crystal, symmetry, system, expt., theory, remark, result
ordered Sc0.5In0.5N, -, "film with its surfaces parallel to the (110) planes, around 9 Å thick, {100} surface in the parent cubic setting, substitutional Al on the outermost Sc sites", -, DFT (PBEsol), -, mean nearest-neighbor separation 2.158 Å; thickness excluding van der Waals radii 6.940 Å; nearest-neighbour distance from a substitution site to the rest of the slab 1.936 Å
CuCo2(100) surface, I4/mmm, film thickness 6.4 Å, -, MEAM (force field), -, γ_surf 1.86 J/m2
rock-salt InN, Fm-3m, "(110) surface, 21.4 Å film", -, DFT (PBE), -, work function φ 4.41 eV
GaAlAsSb, P3m1, "(11-20) surface, 4.2 Å film", -, HSE06 hybrid DFT, -, computed bandgap 2.30 eV
lautite (CuAsS), -, -, -, PBE+D3, -, electronic DOS in a window of about ±0.4 eV centered on the Fermi energy 0.106 states/eV per atom
rock-salt NaF, Fm-3m, "(001) surface, 9.3 Å film", -, SCAN, -, EA 0.68 eV
ordered Sb2Te0.25SeS1.75, Pm, -, -, PBE+D3(BJ), -, average electron effective mass 0.32 m_0
In2Ga2AlAs5, R3m, "neutral Ga-on-In antisite (site 1 of 2), 40-atom cell", -, PBE0, -, computed widest DOS gap near the Fermi level E_F 1.532 eV; computed electronic gap between occupied and empty levels 1.532 eV
ordered Sn0.4Si0.1Ge0.5, R3m, "N_Ge center (next to 3 Ge and 1 Sn), doped with 20% nitrogen", -, r2SCAN meta-GGA, -, "unit-cell parameter a 4.237 Å; unit cell dimension c 49.12 Å; ⟨d_NN⟩ (dopant site, 4-fold coordination) 2.394 Å; atomic volume change ΔΩ/Ω_0 -6.959 %"
AlSb, F-43m, "neutral Sb vacancy, 32-atom cell", -, HSE06 hybrid DFT, doubtful, cell spin magnetic moment 0.500 μB; largest atomic spin magnetic moment 0.024 μB
BiNa3O4, Cmmm, "N_O center (6-fold site), -0.8% biaxial strain in the (001) plane (indexed on the ordered cell), 25% N doping", -, r²SCAN+D3(BJ), -, cell spin magnetic moment 1 μB; largest atomic spin magnetic moment 0.600 μB
SnVS4, P2/m, "2D form, layer count 2", -, PBE+D3(BJ), "doubtful: the cells may differ in a second way, such as a distortion that only some of them made, so their differences needn't come from the stated change", electronic DOS in a window of about ±0.2 eV centered on the Fermi energy 0.375 states/eV per atom; spin polarisation in the vicinity of the Fermi level 70.82 %
GeO2, -, "film with its surfaces parallel to the (101) planes, ~7 Å thick, outermost O replaced by S", -, PBE0@PBE, -, EA 4.54 eV
NaScAg2AsP, P321, -, -, PET-MAD-S 1.6 (machine-learned potential), -, VRH shear modulus G 34.60 GPa; VRH Young's modulus 88.19 GPa; largest normal-mode wavenumber at the simulation cell's Brillouin-zone center 281.6 cm-1; mixing energy relative to NaScAg2As2 and NaScAg2P2 in the P-62m structure 4.709 meV per atom; ν_VRH 0.275; longitudinal wave speed c_L in a polycrystal 4.427 km/s
AlKF4, P4/mbm, -, -, PBE0, -, computed bandgap 10.16 eV
β-Ga2O3, C2/m, -, "smallest direct gap 4.9 eV (β, ARPES)", RPBE, -, computed E_g^dir 2.124 eV